formula & space group & system & functional & remark & result \\
\hline
surface-bound HF on IrSi (011) in the b < a < c axis setting, Si-terminated & - & - & rev-vdW-DF2 & - & r(F–H) within the adsorbate 0.95 Å \\
the gas-phase dissociative electron attachment e⁻ + PGMEA → CH3CHOC(O)CH3⁻ + CH2OMe & - & parent molecule: 1-methoxy-2-propyl acetate & ωB97M-V//ωB97X-D3(BJ) & not checked against measurements & 0 K thermochemical limit for the reaction 3.15 eV \\
rock-salt Al$_{0.67}$Sc$_{0.33}$N doped with 2.08 at.% In (cation basis) & - & stress-free, one quasi-random Al31Sc16InN48 cell & r2SCAN+rVV10 & the same calculation in HSE06 missed its lab check & calculated electronic band gap (counting any defect levels) 1.83 eV \\
regular Zn-O bonding site near the all-amorphous interface of HfO$_{2}$ on InGaZn$_{4}$O$_{7}$ & - & 1.9 Å into the amorphous InGaZn4O7 from interface 2, total charge 0, reaction: Zn-O + H2O → Zn-OH + H-O & RPBE + transition-state theory with a kT/h prefactor & one path at one site in one model; not checked against measurements & log₁₀ of the forward reaction rate (s⁻¹) including zero-point energy at 125 °C 2.0; log₁₀ of the forward reaction rate (s⁻¹) including zero-point energy at 400 °C 6.7; log10 of the reverse-reaction rate per second with zero-point vibrational energy correction, 125 °C 8.9; log10 of the reverse-reaction rate per second with zero-point vibrational energy correction, 400 °C 10.8 \\
gas-phase dissociative ionization e⁻ + WOCl4(SMe2) → WOCl4⁺ + Me2S + 2 e⁻ & - & - & ωB97M-V//ωB97X-D3(BJ) & not checked against measurements & 0 K thermochemical limit for the reaction 11.12 eV \\
tetragonal (P42/nmc) ZrO2 with Ba on 6.25% of the cation sites and compensating vacancies on 3.12% of the O sites & - & clamped to the polar phase's (001) plane at 0% biaxial strain, in its own lowest orientation, one quasi-random Zr30Ba2O62 cell & r2SCAN+rVV10 & not checked against measurements; the tetragonal cell is distorted, and is tetragonal only on average & pseudocubic lattice parameter, shortest axis 5.056 Å; intermediate edge length of the pseudocubic cell 5.176 Å; longest pseudocubic axis 5.315 Å \\
aqueous cleavage of the Si-H bond of Si(OSiH3)2(SiH3)-H (a cluster model of silicon's native oxide) by F⁻ & - & 3 further explicit waters, etchant at 1 mol/L, associative path & ωB97M-V/SMD//B3LYP-D4 & this method missed its lab check & electronic complexation energy (reactant complex minus separated reactants) -44.8 kJ mol⁻¹; ΔE$_{elec}$ of the intermediate (adduct) vs. separated reactants -55.7 kJ mol⁻¹; E$_{elec}$ of the Si–H cleavage/H-transfer transition state TS2 relative to the sum of the isolated reactant energies 10.2 kJ mol⁻¹; E$_{elec}$(PC) rel. to isolated reactants -124.1 kJ mol⁻¹ \\
Mg at the Σ7 (321)/[$\bar{1}$11] symmetric tilt GB in bcc Mo & - & one solute atom per 0.93 nm² & DFT-r2SCAN & only its sign was checked against measurements & Rice-Wang ΔW$_{sep}$ per solute, most favorable free-surface site on either side of the fracture (< 0 embrittling) -1.29 eV; segregation-induced change in ideal work of fracture per unit area, solute at its most stable site on either fracture surface -0.22 J m-2 \\
polar orthorhombic (Pca21) Hf0.5Zr0.5O2 with Mo on 12.5% of the cation sites and compensating vacancies on 6.25% of the cation sites & - & stress-free, one quasi-random Zr14Hf12Mo4O64 cell, single domain, axis 1 the long one and 3 along the polarization as counted from fluorite & r2SCAN+rVV10 & not checked against measurements; functionals disagree widely & thin-film piezoelectric coefficient d33,f along c, substrate-clamped -3.94 pm/V \\
amorphous InGaZnO4 of low density (5.24 g/cm³) & - & O atom (bonded to 1 In and 3 Ga; to 3 Ga without the defect; 2.66 Å from the defect) at interstitial H (charge -1; as H on metal; nearest metals Ga at 1.5 Å, Zn at 2.7 Å, Ga at 2.8 Å, Ga at 3.0 Å and In at 3.0 Å) & DFT-r2SCAN & such values missed their lab check; a learned potential made the glass; usually not the lowest form at this charge & C_Q(¹⁷O) 2.74 MHz; EFG asymmetry parameter η 0.33 \\
LaNi$_{2}$AsN & Cmcm, no. 63 & r2SCAN structure, axes a < c < b & DFT-HSE06 & - & ballistic conductance per unit area across the (111) plane 0.508 ×10¹⁵ S/m² \\
pre-reaction complex for the gas-phase abstraction reaction Al(CH$_{3}$)$_{2}$Cl + OH → Al(CH$_{2}$)(CH$_{3}$)Cl + H$_{2}$O & - & doublet & r2SCAN-D4//ωB97X-D3(BJ) & not checked against measurements & ΔH(298 K) relative to separated reactants -236.5 kJ mol⁻¹ \\
amorphous indium zinc oxide (In:Zn = 2:1 in atomic ratio) with interstitial oxygen & - & at a site where it rests at charge 0 as a peroxide ion, with O bonded to Zn at 1.96 Å, In at 2.20 Å, In at 2.56 Å, and O bonded to Zn at 2.03 Å, In at 2.23 Å, Fermi level at the conduction band minimum, against ½O2 & DFT-r2SCAN & a learned potential made the glass; not checked against measurements, and a related check on crystals missed; a single hole may be bound too weakly; one site in one model & energy of formation for charge state -1 0.25 eV \\
bare copper(111) & - & reaction C2H5S* + H2 → EtSH + H* at a full inhibitor layer of ethanethiol (bound by EtSH → C2H5S* + ½ H2; 6.1 per nm²), 1.48 nm² cell, gas at 10 Pa & transition-state theory on optB88-vdW//r2SCAN+rVV10 & r2SCAN+rVV10 missed its lab check on layers' densities and losses; a higher saddle may lie on the way & Arrhenius activation energy at 250 °C, relative to the adsorbed state 0.99 eV; log k (base 10, k in s⁻¹) for the surface reaction from the adsorbed state at 250 °C -0.7; log10 k$_{r}$ (reverse reaction, k$_{r}$ in s⁻¹) at 250 °C 8.7; lg of the reactive collision probability at the surface at 250 °C -12.0 \\
the gas-phase dissociative electron attachment e⁻ + AlH2(NEtMe) → AlH(NEtMe)⁻ + H & - & - & PBE0-D3(BJ)//ωB97X-D3(BJ) & not checked against measurements & 0 K thermochemical limit for the reaction 2.43 eV \\
reaction Ru(acac)2* + H* → Ru(acac)* + Hacac* on Ru/Si-terminated CsCl-type RuSi(110) & - & Hacac: acetylacetone (enol), acac: acetylacetonate & RPBE//rev-vdW-DF2 & the surface itself rearranges; the barrier may be too low, as DFT didn't follow the whole path; DFT didn't follow the whole path & activation barrier from reactants adsorbed at infinite separation 0.97 eV \\
(001)-oriented monoclinic ZrO$_{2}$ on amorphous SiO$_{2}$ & - & Si atom (bonded to 4 O at 1.60 to 1.62 Å; 5.8 Å into the amorphous SiO2 from the interface) in a stack & DFT-HSE06 & one small model of the interface & q$_{IAO}$(Si) in the ground state 1.85 e \\
Al3Sc & Pm-3m & Si on Al's site at the superlattice intrinsic stacking fault on (111), with a shift of 1/3[-1-12] & RPBE on r2SCAN geometries & not checked against measurements & segregation energy at the site closest to the fault plane (negative = bound) -0.136 eV \\
oxygen-deficient Ca-doped rutile TiO$_{2}$ (1 Ti-site Ca and 1 O vacancy in 8 f.u.) & - & lowest arrangement found, stress-free, space group Cm & DFT (LDA) & not checked against measurements & calculated electronic band gap 2.27 eV \\
CuAu-I ordered In$_{0.5}$Ga$_{0.5}$As & P$\bar{4}$m2, no. 115 & Si dopant on a Ga site complexed with interstitial H, In and Ga in alternate (001) planes (the real alloy is mostly random), charge 0, Cs symmetry, local vibrational mode: the 4th highest of 5 & DFT-r2SCAN & - & change in harmonic wavenumber when the defect's silicon-28 atom is replaced by silicon-30 -10.3 1/cm \\
OH-terminated amorphous SiO$_{2}$ (4.1 OH nm⁻²) & - & reaction MoF6 → MoF5* + F* at a full inhibitor layer of ethanol (bound by EtOH + OH* → C2H5O* + H2O; 3.4 per nm²), 1.45 nm² cell & optB88-vdW//r2SCAN+rVV10 & not checked against measurements; one patch of a glass that a learned potential made; the slab has a lower form & E$_{TS}$ − E(separated reactants) 0.36 eV; ΔE‡ (from the adsorbed state) 0.86 eV; E(adsorbed products) − E(separated reactants) -0.14 eV \\
5-atom Co cluster on the bare GaN(10$\bar{1}$0) surface & - & lowest heaped or upright form & r2SCAN+rVV10 & - & shortest Co-Co distance in the cluster 2.24 Å; minimum distance to surface N atoms 1.93 Å; total Bader charge of the cluster 1.04 e; μ$_{spin}$(cluster), Hirshfeld 10.6 μB; cluster–substrate binding energy excluding the relaxation of the detached cluster (positive = bound) 8.16 eV \\
the I2 stacking fault on (0001) in a random hcp Ru0.917Mo0.083 alloy & - & without segregation & RPBE on r2SCAN geometries & the same calculation in r2SCAN missed its lab check & excess energy of the fault per unit area 556 mJ/m² \\
c-Si & - & interstitial B & DFT-HSE06 & a lower state may be missing; the guest may have taken a host atom's site; a further charge may be stable; this method missed its lab check & maximum stable charge state 1 e \\